Calculated properties

Q: What does RPBE on rescaled r2SCAN geometries give for the V_Ni–Ar complex in trigonal Ni2Al3 [P-3m1, No. 164] (Ar coordination: 6 Al + 1 Ni, off-lattice host Al) (remark: not checked against measurements)?
A: The binding energy Eb between the vacancy and the Ar interstitial (zero-point vibrations omitted, positive if binding is favourable) is 1.40 eV and the Ar–vacancy binding energy (relative to interstitial Ar, positive for attraction, with r2SCAN ZPE correction) is 1.42 eV.